Simulation summary

We ran HSE06 on tetragonal HfZr4Au [P4/mmm, #123] and found that its formation energy from the elements is -0.2 eV/atom. We ran r2SCAN+rVV10+SOC on MgCd3Te2S2 [Fmm2] and found that its hole effective mass (harmonic mean over directions) is 0.297 m₀ and its energy relative to the composition-weighted average of MgCd3Te4 and MgCd3S4 in their I-42m forms is 39.36 meV per atom. When B20 CoGe [P213, #198] is calculated with HISS, the lowest optical phonon frequency at Γ (imaginary shown as negative) is 156.2 1/cm. When orthorhombic Pd3Pt5 [Amm2, #38] is calculated with HSE06, the formation energy from the elements is 0.0 eV/atom. When hexagonal Mg2ZnBN3 [P63/mmc, #194] is calculated with GAM (remark: without LO-TO splitting), the highest-frequency Γ mode without LO–TO splitting is 1828 1/cm. When rhombohedral LaRhF6 [R-3, #148] is calculated with WC, the volume per atom is 18 Å³ per atom. When TiW2MoSi8 [Cmmm] is calculated with PET-OMat-S (machine-learned potential), the K_0 is 188 GPa. We ran LDA on tetragonal W2IrCo [P4/mmm, #123] and found that its density of states within about 0.2 eV of the Fermi energy is 0.610 states/eV per atom and its Fermi-surface average of v_F is 5.056 10⁵ m/s.